DFT results

Formula, System, Theory, Remark, Total desorption energy of both gaseous products [eV]
methyl-capped low-cristobalite SiO2(101) with 2.4 trimethylsiloxyl groups and 2.4 OH per nm², "etch step (*O)Si(CH3)3 + HF(g) + HF(g) → (*O)SiF(CH3)2 + CH4(g) + HF(g) (HF replacing CH3, with a second HF as the proton's relay), 1.63 nm² cell", ωB97M-V//r2SCAN+rVV10, not checked against measurements; a better way to the gas may need less, 0.47